First-principles data

At the DD-PBE0 on HSE06 geometries level, chromium replacing aluminum (Cr_Al) in wurtzite AlN [P6_3mc] (q = +2, S = 1/2, approximate Cs symmetry) shows a total spin population on the Al atoms of 0.04 electrons, a total spin population on the Cr atoms of 1.08 electrons and a total spin population on the N atoms of -0.12 electrons. At the DD-PBE0 on HSE06 geometries level, osmium replacing aluminum (Os_Al) in sapphire (Al2O3) (defect charge +2, electron spin 3/2, point symmetry ~C3) shows a total spin population on the Al atoms of 0.05 electrons, a total spin population on the O atoms of 0.83 electrons and a total spin population on the Os atoms of 2.12 electrons.